1/2 Re2(CO)10(s) → ReC5O5(g) (C2/c phase, molecular solid, 2 formula units in each primitive cell) was studied in rev-vdW-DF2 (remark: this method missed its lab check on differences between like compounds), where its change in zero-point energy on sublimation equals -4.8 kJ/mol.